Simulation summary

[LC-ωPBE] a Si dangling bond (backed by two Si and one Ge) near the interface of SiO2 on Si0.5Ge0.5(001) strained to Si, 0.8 Å into the Si0.5Ge0.5 from interface 2, total charge 0, reaction: Si• + NH3 → Si-NH2 + H (remark: one path at one site in one model; the bonds that change differ from those named; the released atom ends up bonded, not free; not checked against measurements): ETS − EIS = 1.58 eV, activation energy for the reverse reaction, Ea,r = 1.12 eV, reaction energy ΔEr (EFS − EIS) = 0.45 eV
[LAK on r2SCAN geometries] amorphous InZnO_x (In/Zn = 1/2), O atom (bonded to 1 In and 4 Zn; 3.98 Å from the defect) at interstitial H (charge -1; as a hydroxyl; nearest metals Zn at 2.2 Å, Zn at 2.5 Å, Zn at 2.6 Å, In at 2.8 Å and In at 2.9 Å) (remark: such values missed their lab check; a learned potential made the glass; it may ionize in a larger cell; metals trap two of the electrons, and in HSE06 such forms are almost never as stable as charge +1): oxygen-17 quadrupolar coupling C_Q = 1.29 MHz
[hybrid DFT (HSE06)] interstitial oxygen near the interface between amorphous HfO₂ and the underlying amorphous In₃GaZn₂O₈, d = 1.4 Å from interface 2 (a-HfO₂ side), Hf_2O_1 neighbour shell at q = 0, Hf_2Zn_1 at q = -2 (remark: one site in one model; the defect moves or rebonds away from this site): M_tot (spin) for charge state -2 = 0.00 μ_B, d(O–Zn), shortest bond of the O atom, q = -2 = 2.043 angstrom, intrinsic atomic orbital charge, O atom, q = -2 = -0.90 e
[DFT (r2SCAN)] amorphous GaZnO_x (Ga/Zn = 1/2), Zn atom (bonded to 4 O; 3.20 Å from the defect) at an O vacancy holding one H (charge +1; as H on metal; the missing O was bonded to 2 Ga and 1 Zn; nearest metals Ga at 2.1 Å, Zn at 2.3 Å, Ga at 2.4 Å, Ga at 3.0 Å and Zn at 3.2 Å) (remark: not checked against measurements; a learned potential made the glass; includes a lasting rearrangement of the glass; without the cell's charged background, about 0.2 eV higher per unit of positive charge; with the core hole its sign may differ): initial-state Zn 1s core-level binding energy shift relative to the Zn average in the defect-free film = -0.49 eV, initial-state ΔBE(Zn 1s) vs. the same atom without the defect = -0.43 eV
[HSE06 ΔSCF on r2SCAN+rVV10 geometries] clean hexagonal La₂O₃(0001), O atom (bonded to C; O-C 1.14 Å) of intact adsorbed Mo(CO)6, surface concentration Γ = 0.83 nm⁻² (remark: not checked against measurements; a bond of the surface opens; a little less sure, as it converged slowly): ΔEB(O 1s) vs. O bonded to C in gas-phase molybdenum hexacarbonyl = -1.60 eV
[r2SCAN-D4//ωB97X-D3(BJ)] reactant complex of the gas-phase abstraction Sc(Me-amd)Cp2 + CH3 → Sc(CH3NC(CH3)NCH2)Cp2 + CH4, doublet; Me-amd: N,N'-dimethylacetamidinate (remark: not checked against measurements): relative enthalpy at 298 K (vs. separated reactants) = -5.1 kJ/mol
[DFT-PBEsol] clean Si₀.₂₅Ge₀.₇₅(001)-2×1 slab, band of the wag of SiH2 bonded to C and Si (mixed with the rock of CH3 bonded to Si; Si-C stretch of CH3 bonded to Si; one mode per cell) at the reacting site after the step SiH3CH3(g) → SiH2CH3* + H* (at the two atoms of one dimer (bare Si and bare Si)), in-plane cell area of 2.5 nm² (remark: not checked against measurements; the product may have lower forms): IIR per cell (E ⊥ surface) = 9.4 km/mol
[DFT (r2SCAN)] amorphous InGaO_x (In/Ga = 3/1), In atom (bonded to 5 O and 1 H; to 5 O without the defect; 1.96 Å from the defect) at an O vacancy holding one H (charge +1; as H on metal; the missing O was bonded to 3 In and 1 Ga; nearest metals Ga at 2.0 Å, In at 2.1 Å, In at 2.2 Å, In at 2.4 Å and In at 3.6 Å) (remark: not checked against measurements; a learned potential made the glass; without the cell's charged background, about 0.2 eV higher per unit of positive charge; with the core hole its sign may differ): initial-state In 1s core-level binding energy shift relative to the In average in the defect-free film = 0.43 eV, initial-state ΔBE(In 1s) vs. the same atom without the defect = 0.21 eV
[HSE06 ΔSCF on r2SCAN+rVV10 geometries] hydroxyl-covered monoclinic HfO₂(001) with a bridging OH density of 7.6 × 10¹⁴ cm⁻², C atom (in CH3AlCl; bonded to 3 H and Al) of the adsorbed product of the step O-H* + AlMe2Cl → O-AlMeCl* + CH4, surface concentration Γ = 0.95 nm⁻² (remark: its lab check passed, but had no case like this; the product may have lower forms): C 1s binding energy (referenced to the vacuum level of the adsorbate-free surface, calibrated to one measured line) = 288.13 eV
[r2SCAN+rVV10] Si(100)-(2×1), with one Cl on each dimer atom, etch step (*O)(*Si)(*SiCl)SiCl + HCl(g) → (*O)(*Si)SiCl2 + *SiHCl (HCl breaking the Si-Si dimer bond; O inserted in one of its back bonds), 1.18 nm² cell: newly formed Si–Cl bond distance in the product state = 2.04 angstrom, newly formed Si–H bond distance in the product state = 1.48 angstrom
[DFT (r2SCAN)] amorphous indium gallium zinc oxide with an atomic ratio of In:Ga:Zn = 1:1:2, O atom (bonded to 1 In, 1 Ga and 2 Zn; 3.87 Å from the defect) at interstitial H (charge +1; as a hydroxyl; nearest metals Zn at 2.4 Å, Zn at 2.6 Å, Ga at 2.6 Å, In at 2.8 Å and Ga at 2.8 Å) (remark: not checked against measurements; a learned potential made the glass; without the cell's charged background, about 0.2 eV higher per unit of positive charge; with the core hole its sign may differ): initial-state O 1s core-level binding energy shift relative to the O average in the defect-free film = 0.33 eV, initial-state ΔBE(O 1s) vs. the same atom without the defect = 0.10 eV
[DFT (r2SCAN)] amorphous InGaO_x (In/Ga = 1/5), Ga atom (bonded to 4 O; 3.97 Å from the defect) at an O vacancy (charge +2; the missing O was bonded to 1 In and 2 Ga; nearest metals Ga at 2.5 Å, In at 2.7 Å, In at 3.4 Å, Ga at 3.6 Å and Ga at 3.7 Å) (remark: not checked against measurements; a learned potential made the glass; includes a lasting rearrangement of the glass; without the cell's charged background, about 0.2 eV higher per unit of positive charge; with the core hole its sign may differ): initial-state Ga 1s core-level binding energy shift relative to the Ga average in the defect-free film = -0.14 eV, initial-state ΔBE(Ga 1s) vs. the same atom without the defect = 0.31 eV
[PBE0-D3(BJ)/SMD//B3LYP-D4 with 12 explicit outer waters] the aqueous equilibrium [Ce(C2O4)(H2O)6]²⁺ + C2O4²⁻ ⇌ [Ce(C2O4)2(H2O)5] + H2O, ligand, in any protonation state: oxalate (remark: the same calculation in ωB97M-V/SMD missed its lab check; the method's mean absolute error on like measurements is 3.3 log units): base-10 logarithm of the binding constant K at 25 °C = 7.5
[BEEF-vdW on rev-vdW-DF2 geometries] H-passivated diamond(111) surface, with every outermost C atom capped by one H, ordered monolayer of the alkene C12H7F17 (C-H* + R-CH=CH2 → C-CH2CH2R*, R = 1H,1H,2H,2H-perfluorodecyl) (remark: not checked against measurements; a small difference, which magnifies errors): differential reaction energy per molecule from 2.61 to 3.04 molecules/nm² (negative = favorable) = -1.0 eV, differential reaction energy per molecule from 3.04 to 3.65 molecules/nm² (negative = favorable) = -0.6 eV
[PBEsol on r2SCAN+rVV10 geometries] perovskite SrHfO3 with 1 Mg for Hf and 1 W for Hf in 8 formula units, lowest arrangement found, stress-free, space group P-1, pseudocubic axes a ≤ b ≤ c (remark: not checked against measurements): site-averaged aa component of the Sr Born effective charge tensor = 2.54 e, ⟨Z*bb⟩ of Sr = 2.55 e, average c-axis Born charge of strontium = 2.52 e, site-averaged aa component of the Hf Born effective charge tensor = 5.69 e, ⟨Z*bb⟩ of Hf = 5.69 e, average c-axis Born charge of hafnium = 5.74 e
[optB86b-vdW on r2SCAN geometries] Mo₃Al [Pm-3n, #223], vacancy-assisted beryllium migration, begun from Be on an Mo site and an Mo vacancy, lowest pair configuration with Be relocated to an Al site (remark: not checked against measurements; the host rearranges differently round the pair and the lone vacancy): Eb(solute–vacancy), with Eb > 0 for attraction = 0.70 eV
[r2SCAN+rVV10] antipolar orthorhombic (Pbca) HfO2 with Sr on 3.12% of the cation sites and compensating vacancies on 1.56% of the O sites, clamped to the polar phase's (001) plane at +2% biaxial strain, in its own lowest orientation, one quasi-random Hf31SrO63 cell (remark: not checked against measurements): film energy relative to the polar orthorhombic phase (Pca2_1) film = -33.2 meV per formula unit
[r2SCAN-D4/SMD//B3LYP-D4] the aqueous cleavage of the Si-N bond of Si(NH2)3-NH2 (a cluster model of silicon nitride) by HF, no further explicit waters, etchant at 1 mol/L, an alternative to the lowest path found, associative path (remark: this method missed its lab check; ωB97M-V's Si-N barriers are far below those from measured etch rates): Gibbs energy of activation at 25 °C taken as the largest increase from the reactants or any preceding minimum = 39.7 kJ/mol
[DFT (r2SCAN)] amorphous InZnO_x (In/Zn = 1/5), Zn atom (neighbours O at 1.94, 1.95 and 1.95 Å; H at 1.65 Å; nearest metal Zn at 2.85 Å; 1.65 Å from the defect) at an O vacancy holding two H (charge 0; as two H on metals; the missing O was bonded to 2 In and 2 Zn; nearest metals Zn at 2.1 Å, Zn at 2.1 Å, In at 2.2 Å, In at 2.8 Å and Zn at 3.2 Å) (remark: such values missed their lab check; a learned potential made the glass; the sign means little, as η is near 1): ⁶⁷Zn NMR quadrupolar coupling parameter C_Q = -12.6 MHz, asymmetry parameter η of the electric field gradient tensor = 0.90
[r2SCAN+rVV10] iridium cluster (n = 6) on a bare monoclinic-phase WO₃(001) substrate, unreacted adsorbed state (remark: this method missed its lab check): heaped or upright form energy, taken relative to the flat-lying form = -2.11 eV
[ωB97M-V/C-PCM//B3LYP-D4] the aqueous cleavage of the Si-Br bond of Si(SiH3)3-Br (a cluster model of silicon after a halogen's etch) by acid hydrolysis with H3O⁺, 6 further explicit waters, etchant at 1 mol/L, associative path (remark: this method missed its lab check; the change with temperature is unreliable; probably too high, as the hydronium must stay beside the bond): log10(k_Eyring/s⁻¹) per bond at 80 °C with 1 mol/L etchant = 3.6, log10(k_Eyring/s⁻¹) per bond at 160 °C with 1 mol/L etchant = 3.4
[DFT (r2SCAN)] BN [F-43m], Mg on B's site next to a vacancy of N, in its lowest form at each charge (remark: not checked against measurements): relaxation volume ΔV_rel of the +1 charge state, Fermi energy at the valence band edge = 7.7 Å3, relaxation volume in charge state +1 with the Fermi level at the conduction band minimum = 8.2 Å3, gradient of formation energy against tensile biaxial strain, (001) plane, charge +1, p-type limit (EF at VBM) = -296 meV/%, strain derivative of the defect formation energy for uniaxial stress along [110] (tensile strain positive), charge state +1, EF at the VBM, minimum over defect orientations = -187 meV/%, strain coefficient of the formation energy (tension positive) for uniaxial loading along [110] with free lateral relaxation, most positive over orientations, charge +1, Fermi level at EV = -111 meV/%
[PBEsol on r2SCAN geometries] Ti3SiC2 [P63/mmc], interstitial Pd (remark: not checked against measurements): heat of solution of Pd from bulk palladium = 0.51 eV
[ωB97M-V/SMD//B3LYP-D4] Si–Si bond cleavage in the silicon cluster model SiF₃-SiF₃ by HF in water, explicit solvation by 3 further H2O, 1 mol dm⁻³ etchant, by an associative mechanism (remark: this method missed its lab check; no saddle was found, so a constrained structure stands in for it): relative Gibbs energy of TS2 (Si-Si cleavage, 25 °C, separated reactants = 0) = 24.0 kJ/mol
[DFT (r2SCAN)] Mo₃Si (trimolybdenum silicide) [Pm-3n, #223], V_Si–C complex, C with 6 Mo neighbors, incl. vacancy formation, μ_C from diamond, μ_Si from pure Si (remark: not checked against measurements): E_sol (no ZPE) = 4.70 eV
[rev-vdW-DF2] SiH₃SiH₂_ad on the Si termination of tetragonal MoSi₂(112) already bearing F adatoms at an areal density of 14.5 nm⁻², in-plane cell area 1.24 nm² (remark: this method missed its lab check on clean surfaces; the surface itself rearranges; the layer rearranges into a higher form than its reference, and a lower one may exist; an adsorbed state may be short-lived; the layer has a lower arrangement that the search missed; may include a further rebuilding of the surface): formation energy with SiH₄(g) and H₂(g) as reference states = 0.16 eV, E_ads − E_ads(clean surface), positive if weaker = 1.08 eV
[r2SCAN+rVV10] Pca2_1 Hf₀.₅Zr₀.₅O₂(111) ferroelectric capacitor with Pt(111) electrodes under short-circuit boundary conditions, 6 cation planes thick, ordered alloy, fcc Pt strained to fit the film, abrupt single-domain model, polarization counted from cubic fluorite, with 1/2 N added for each outermost cation at its top interface, polarized away from the top interface, at the interface that the polarization points away from (remark: not checked against measurements; an electrode reconstructed): number of contacts per unit area between film Hf and electrode Pt atoms = 2.2 per nm², smallest interatomic separation between film-side Hf and electrode-side Pt = 3.61 angstrom, mean interfacial bond length between film Hf and electrode Pt = 3.61 angstrom
[HSE06 ΔSCF on r2SCAN+rVV10 geometries] α-cristobalite SiO₂(101) with 4.9 Q³ silanols/nm², C atom (in C6H17HfN2S; bonded to 3 H and C; one of 2 alike) of the adsorbed product of the step O-Hf(NEtMe)3* + H2S → O-Hf(NEtMe)2(SH)* + HNEtMe (earlier: Hf(NEtMe)4 binds at O-H and loses NEtMe as HNEtMe), surface concentration Γ = 0.61 nm⁻² (remark: its lab check passed, but had no case like this; the product may have lower forms): C 1s binding energy (referenced to the vacuum level of the adsorbate-free surface, calibrated to one measured line) = 289.70 eV
[HSE06-D3(BJ)//r2SCAN+rVV10] (111) face of β-PbF₂, ligand transfer F* + AlCl(CH3)2 → Cl* + AlF(CH3)2, which hands Cl to a top Pb atom (originally bonded to 7 F), surface area of 1.35 nm² per cell (remark: r2SCAN+rVV10 missed its lab check on barriers; may include a rearrangement of the surface; no saddle was found; the barrier may be largely the molecule's release from another site): intrinsic activation energy (relative to the adsorbed reactant) = 1.64 eV
[optB88-vdW//rev-vdW-DF2] NiCp(NO) adsorbed on Ni-terminated δ-Ni2Si(100) (axes b < a < c) precovered with 4.8 I per nm², in-plane cell area 1.05 nm² (remark: the same calculation in rev-vdW-DF2 missed its lab check on clean surfaces): adsorption energy ΔE_ads (exothermic negative) = -1.50 eV
[binary-encounter-Bethe (BEB) theory on G0W0 levels//ωB97X-D3(BJ)] gaseous SbHF, name: fluorohydridoantimony (remark: not checked against measurements): electron-impact TICS at 70 eV = 5.94 Å², electron-impact TICS at 100 eV = 5.73 Å², electron-impact TICS at 200 eV = 4.54 Å², electron-impact TICS at 500 eV = 2.68 Å², electron-impact TICS at 1000 eV = 1.63 Å²
[HSE06 ΔSCF on r2SCAN geometries] amorphous In-Ga-Zn oxide (In:Ga:Zn = 2:1:2), Zn atom (neighbours O at 1.90, 1.95, 2.04 and 2.10 Å; nearest metal Zn at 3.03 Å), defect-free, quenched sample 5 (remark: not checked against measurements; a learned potential made the glass): Zn 2p core-level binding energy shift relative to the Zn average in the defect-free film = 0.23 eV